optB88-vdW//rev-vdW-DF2 gives CHOH on O/Ru(0001) at an O precoverage of 3.9 atoms/nm² (surface cell area 1.02 nm²) (remark: the same calculation in rev-vdW-DF2 missed its lab check on clean surfaces) a formation energy E_f with respect to gaseous CH₄, H₂O and H₂ of 1.15 eV.
HSE06 (relaxed in HSE06) predicts that an interstitial O2 molecule in amorphous InGaZnO4 of low density (4.75 g/cm³) (at a site beside a void where it rests at charge 0 as a triplet O2 molecule, with O bonded to no metal, and O bonded to Zn at 2.49 Å, Fermi level at the conduction band minimum, against O2 gas) (remark: a learned potential made the glass; not checked against measurements, and a related check on crystals missed; without dispersion; one site in one model) has an E_f (q = -1) of -0.64 eV and an E_f (q = -2) of -0.44 eV.
optB88-vdW//rev-vdW-DF2 predicts that CoCl/CoSi(100) with mixed Co/Si termination (remark: the same calculation in rev-vdW-DF2 missed its lab check) has a ΔEf (vs. Co(s), HCl(g), H₂(g)) of -0.91 eV.
RPBE//rev-vdW-DF2 gives atomic Ni adsorbed on Al/Ni-terminated NiAl(110) precovered with 2.1 I per nm² (0.94 nm² cell) (remark: the same calculation in rev-vdW-DF2 missed its lab check on clean surfaces) a formation energy with solid elemental Ni as reference of 0.53 eV and an E_ads − E_ads(clean surface), positive if weaker of -0.34 eV.
r2SCAN+rVV10//rev-vdW-DF2 gives BI₂ on the (111) surface of copper (remark: the same calculation in rev-vdW-DF2 missed its lab check; some starts fell apart, so it may be short-lived) a formation energy E_f with respect to gaseous HI, BH₃ and H₂ of -2.62 eV.
optB88-vdW//rev-vdW-DF2 gives Ti(NH₃)I₃/TiN(100) with mixed N/Ti termination (remark: the same calculation in rev-vdW-DF2 missed its lab check) a formation energy w.r.t. Ti(s) + HI(g) + NH₃(g) + H₂(g) of -7.41 eV.
DFT (r2SCAN) gives interstitial oxygen in amorphous indium gallium zinc oxide (In:Ga:Zn = 2:3:1) (at a site where it rests at charge 0 as a peroxide ion, with O bonded to In at 2.13 Å, In at 2.19 Å, and O bonded to Ga at 2.00 Å, Zn at 2.01 Å, Fermi level at the conduction band minimum, against ½O2) (remark: a learned potential made the glass; not checked against measurements, and a related check on crystals missed; a single hole may be bound too weakly; one site in one model) an E_f (q = -1) of 0.63 eV.
rev-vdW-DF2 gives CH₂NH₂ on the (0001) surface of cobalt (remark: this method missed its lab check) a formation energy E_f with respect to gaseous CH₄, NH₃ and H₂ of 0.57 eV.